With DFT-PBEsol, we obtain for Y4Ni8AlGaGe6 (space group I-42m) a density of states within about 0.4 eV of the Fermi level of 0.601 states/eV per atom, a shear modulus (Hill average) of 56.87 GPa, a Young's modulus (Hill average) of 149.7 GPa, a highest zone-centre vibration of the computed cell of 333.0 cm⁻¹, an energy of mixing from Y2Ni4GaGe3 and Y2Ni4AlGe3 in the P-4m2 structure of -0.406 meV/atom and a Poisson's ratio (Hill average) of 0.316.
With hybrid DFT (HSE06), we obtain for a neutral Al interstitial in ZrIn2Al (space group I4/mmm) (36-atom cell) a density of states within about 0.4 eV of the Fermi level of 0.223 states/eV per atom.
Calculations on the point defect Fe_Co in TaCoCuAl (space group P4mm) (1/8 substitution) with hybrid DFT (HSE06) yield a density of states within about 0.4 eV of the Fermi level of 0.401 states/eV per atom.
With DFT-PBEsol, we obtain for Zr substituting for Y (next to 12 Si) in Y2RhSi3 (space group P63/mmc) (1 in 8) a density of states within about 0.4 eV of the Fermi level of 0.305 states/eV per atom.
With DFT (r2SCAN), we obtain for the point defect V_Zr^0 in ZrTa2C3 (space group Immm) (supercell size: 30 atoms) a density of states within about 0.4 eV of the Fermi level of 0.235 states/eV per atom.
Calculations on the point defect Li_i^0 in TaSn2SSe5 (space group Cm) (supercell size: 27 atoms) with HSE06+D3(BJ) yield a density of states within about 0.4 eV of the Fermi level of 0.216 states/eV per atom.
Calculations on the point defect Al_Pt (site 1 of 3) in Pt5Ag3 (space group Cm) (1/20 substitution) with DFT-PBEsol yield a density of states within about 0.4 eV of the Fermi level of 0.693 states/eV per atom.
With DFT (LDA), we obtain for the point defect P_Se (site 2 of 4) in NbMo3Se8 (space group P-6m2) (1/24 substitution) a density of states within about 0.4 eV of the Fermi level of 0.328 states/eV per atom.